Computed values

With LDA, we obtain for AlN (wurtzite), Zn content 4.17% and Ta content 2.08% of cation sites (stress-free, one quasi-random Al45Zn2TaN48 cell, single domain) (remark: not checked against measurements) an elastic constant C11 of 381 GPa, an elastic constant C12 of 144 GPa, an elastic constant C13 of 116 GPa, an elastic constant C33 of 351 GPa and an elastic constant C44 of 109 GPa.

Calculations on polar orthorhombic (Pca21) ZrO2 with N on 1.56% of the anion sites and F on 1.56% of the anion sites (stress-free, Zr32O62NF cell, single domain, axis 1 the long one and 3 along the polarization as counted from fluorite) with GGA-PBEsol (remark: not checked against measurements) yield an elastic constant C11 of 367 GPa, an elastic constant C22 of 375 GPa, an elastic constant C33 of 369 GPa, an elastic constant C23 of 127 GPa, an elastic constant C13 of 113 GPa and an elastic constant C12 of 146 GPa.

Calculations on polar orthorhombic (Pca21) HfO2 with N on 1.56% of the anion sites and F on 1.56% of the anion sites (stress-free, Hf32O62NF cell, single domain, axis 1 the long one and 3 along the polarization as counted from fluorite) with r2SCAN+rVV10 (remark: not checked against measurements) yield an elastic constant C11 of 413 GPa, an elastic constant C22 of 418 GPa, an elastic constant C33 of 412 GPa, an elastic constant C23 of 136 GPa, an elastic constant C13 of 120 GPa and an elastic constant C12 of 158 GPa.

Calculations on Gd-doped wurtzite GaN with Gd on 16.7% of cation sites ((0001) film at +1% biaxial strain, one quasi-random Ga40Gd8N48 cell, single domain) with r2SCAN+rVV10 (remark: not checked against measurements) yield an elastic constant C11 of 273 GPa, an elastic constant C12 of 122 GPa, an elastic constant C13 of 108 GPa, an elastic constant C33 of 275 GPa and an elastic constant C44 of 77 GPa.

Calculations on AlN (wurtzite), Ca content 8.33% and Zr content 8.33% of cation sites ((0001) film at +3% biaxial strain, one quasi-random Al40Ca4Zr4N48 cell, single domain) with GGA-PBEsol (remark: not checked against measurements) yield an elastic constant C11 of 273 GPa, an elastic constant C12 of 108 GPa, an elastic constant C13 of 110 GPa, an elastic constant C33 of 193 GPa and an elastic constant C44 of 106 GPa.

Calculations on polar orthorhombic (Pca21) ZrO₂ with N on 3.12% of the anion sites and compensating vacancies on 1.56% of the O sites ((111) film at +2% biaxial strain, Zr32O61N2 cell, single domain, axis 1 the long one and 3 along the polarization as counted from fluorite) with LDA (remark: not checked against measurements) yield an elastic constant C11 of 343 GPa, an elastic constant C22 of 379 GPa, an elastic constant C33 of 381 GPa, an elastic constant C23 of 127 GPa, an elastic constant C13 of 108 GPa and an elastic constant C12 of 134 GPa.

Calculations on Pca2₁ Hf₀.₅Zr₀.₅O₂ with 6.25% Gd on cation sites, compensated by vacancies on 1.56% of O sites ((111) film at 0% biaxial strain, one quasi-random Hf15Zr15Gd2O63 cell, single domain, axis 1 the long one and 3 along the polarization as counted from fluorite) with r2SCAN+rVV10 (remark: not checked against measurements) yield an elastic constant C11 of 372 GPa, an elastic constant C22 of 381 GPa, an elastic constant C33 of 375 GPa, an elastic constant C23 of 125 GPa, an elastic constant C13 of 115 GPa and an elastic constant C12 of 148 GPa.

Calculations on Pca2₁ ZrO₂ with 6.25% In on cation sites, compensated by vacancies on 1.56% of O sites (stress-free, one quasi-random Zr30In2O63 cell, single domain, axis 1 the long one and 3 along the polarization as counted from fluorite) with LDA (remark: not checked against measurements) yield an elastic constant C11 of 383 GPa, an elastic constant C22 of 384 GPa, an elastic constant C33 of 378 GPa, an elastic constant C23 of 136 GPa, an elastic constant C13 of 129 GPa and an elastic constant C12 of 162 GPa.